Calculations on tetragonal MoSiC₂ (P4̄m2) with DFT (PBE) (remark: doubtful: the cell and its end members may not have kept one structure) yield a ΔH_mix relative to SiC (F4̄3m) and MoC (F4̄3m) of 323.3 meV atom⁻¹.